Calculated properties

## surface-hydroxylated m-HfO2(-111) (2.3 OH_t and 2.3 OH_br per nm²), Br atom (bonded to Br; accepting an H bond from O) of intact adsorbed Br2, coverage = 0.76/nm2
r²SCAN+rVV10 results
length of the Br–Br bond: 2.39 Å
hydrogen-bond distance to the H of the donor O–H group: 2.48 Å
vertical distance above the highest heavy atom of the adsorbate-free surface: 2.3 Å